DFT (r2SCAN) gives C15 HfCr$_{2}$ a mean density of states in a window of roughly ±0.4 eV centred on E$_{F}$ of 0.644 states/eV per atom.
DFT (r2SCAN) predicts that Ag substituting for Ni in Ca3PtPd2Ni6 (C2/m) (1 in 18) has a mean density of states in a window of roughly ±0.4 eV centred on E$_{F}$ of 0.709 states/eV per atom, a spin polarisation near the Fermi level of -46.79 %, a net spin magnetic moment per cell of 8.032 Bohr magnetons and a largest local spin magnetic moment μ$_{spin}$ of 0.582 Bohr magnetons.
BEEF-vdW predicts that Cr$_{8}$Ni (C2/m, no. 12) has a mean density of states in a window of roughly ±0.4 eV centred on E$_{F}$ of 1.177 states/eV per atom.
DFT (r2SCAN) predicts that Li$_{2}$Cd$_{2}$Ag (P4/m, no. 83) has a mean density of states in a window of roughly ±0.4 eV centred on E$_{F}$ of 0.298 states/eV per atom.
DFT (LDA) gives a Bi$_{Si}$ center (5-fold site) in CaCu$_{4}$Si$_{3}$ (P4/mmm, no. 123) (substituted fraction x = 1/12) a mean density of states in a window of roughly ±0.4 eV centred on E$_{F}$ of 0.340 states/eV per atom.
DFT (r2SCAN) gives Ti5Nb2C6N (P1) a mean density of states in a window of roughly ±0.4 eV centred on E$_{F}$ of 0.273 states/eV per atom.
DFT-PBEsol predicts that Sc6As5Te (C2/m) has a mean density of states in a window of roughly ±0.4 eV centred on E$_{F}$ of 0.238 states/eV per atom.
TASK gives FeAuZn (P4/nmm, no. 129) a mean density of states in a window of roughly ±0.4 eV centred on E$_{F}$ of 0.427 states/eV per atom, a spin polarisation near the Fermi level of -42.27 % and a largest local spin magnetic moment μ$_{spin}$ of 2.949 Bohr magnetons.
DFT (LDA) predicts that CuAgIn$_{2}$Sb$_{2}$S$_{8}$ (Imm2, no. 44) has a mean density of states in a window of roughly ±0.4 eV centred on E$_{F}$ of 0.313 states/eV per atom.
DFT (r2SCAN) gives a neutral Sb vacancy in Ni5Ga2Sb (I4/mmm) (32-atom cell) a mean density of states in a window of roughly ±0.4 eV centred on E$_{F}$ of 0.655 states/eV per atom.
DFT (r2SCAN) predicts that Al substituting for Fe (next to 3 Fe and 5 Si) in Fe2Si (P-3m1) (1 in 24) has a mean density of states in a window of roughly ±0.4 eV centred on E$_{F}$ of 0.455 states/eV per atom, a spin polarisation near the Fermi level of 33.69 %, a net spin magnetic moment per cell of 25.22 Bohr magnetons and a largest local spin magnetic moment μ$_{spin}$ of 2.826 Bohr magnetons.
HISS predicts that IrCoNi4Al6 (I4mm) has a mean density of states in a window of roughly ±0.4 eV centred on E$_{F}$ of 0.290 states/eV per atom.
DFT-PBEsol predicts that a S$_{O}$ center (site 3 of 3) in Hf$_{3}$VO$_{8}$ (C2/m, no. 12) (substituted fraction x = 1/32) has a mean density of states in a window of roughly ±0.4 eV centred on E$_{F}$ of 0.273 states/eV per atom, a spin polarisation near the Fermi level of 97.16 %, a net spin magnetic moment per cell of 4 Bohr magnetons and a largest local spin magnetic moment μ$_{spin}$ of 0.940 Bohr magnetons.
r2SCAN+rVV10 gives IrCoPt (I4mm, no. 107) a mean density of states in a window of roughly ±0.4 eV centred on E$_{F}$ of 1.007 states/eV per atom and a largest local spin magnetic moment μ$_{spin}$ of 2.096 Bohr magnetons.
DFT (r2SCAN) predicts that a S$_{C}$ (q = 0) center in Y$_{4}$CNS$_{2}$ (P$\bar{3}$m1, no. 164) (32 atoms/cell) has a mean density of states in a window of roughly ±0.4 eV centred on E$_{F}$ of 0.294 states/eV per atom.
DFT (r2SCAN) predicts that TiCuAl$_{4}$ (I4/mmm, no. 139) has a mean density of states in a window of roughly ±0.4 eV centred on E$_{F}$ of 0.746 states/eV per atom.
r2SCAN+SOC gives a neutral N interstitial in Ta3Ti2VC6 (P-1) (24-atom cell) a mean density of states in a window of roughly ±0.4 eV centred on E$_{F}$ of 0.331 states/eV per atom.
DFT (LDA) predicts that a V$_{S}$ (q = 0) center (site 1 of 4) in W$_{2}$MoReS$_{8}$ (Imm2, no. 44) (24 atoms/cell) has a mean density of states in a window of roughly ±0.4 eV centred on E$_{F}$ of 0.203 states/eV per atom.
hybrid DFT (HSE06) gives a Sr$_{Ba}$ center (12-fold site) in Ba$_{4}$Sc$_{3}$O$_{10}$ (I4/mmm, no. 139) (substituted fraction x = 1/8) a mean density of states in a window of roughly ±0.4 eV centred on E$_{F}$ of 0.676 states/eV per atom.
BEEF-vdW predicts that Li substituting for Ni (site 2 of 2) in FeCoNiB3 (Cm) (1 in 6) has a mean density of states in a window of roughly ±0.4 eV centred on E$_{F}$ of 0.477 states/eV per atom, a spin polarisation near the Fermi level of -7.44 %, a net spin magnetic moment per cell of 6.493 Bohr magnetons and a largest local spin magnetic moment μ$_{spin}$ of 1.278 Bohr magnetons.
PBEsol+U gives an Au$_{Cu}$ center in infinite-layer SrCuO$_{2}$ (substituted fraction x = 1/8) a mean density of states in a window of roughly ±0.4 eV centred on E$_{F}$ of 0.185 states/eV per atom.
TPSS gives L12 TiIr$_{3}$ a mean density of states in a window of roughly ±0.4 eV centred on E$_{F}$ of 0.730 states/eV per atom.
hybrid DFT (HSE06) predicts that an Ag$_{In}$ (q = 0) center (next to 7 Au and 1 In) in Au$_{6}$AgIn$_{3}$ (P2$_{1}$/m, no. 11) (40 atoms/cell) has a mean density of states in a window of roughly ±0.4 eV centred on E$_{F}$ of 0.267 states/eV per atom.
DFT-PBEsol gives a Hf$_{i}$ (q = 0) center in Hf$_{6}$PdIn$_{2}$ (P$\bar{6}$2m, no. 189) (27 atoms/cell) a mean density of states in a window of roughly ±0.4 eV centred on E$_{F}$ of 0.873 states/eV per atom.